Task: estimate the HSE06 hybrid DFT result for a neutral H interstitial in Ti6BP2 in P-62m (27-atom cell, from the pure elements) (remark: doubtful: it includes the strain energy of another functional's geometry).
Answer: formation energy -0.22 eV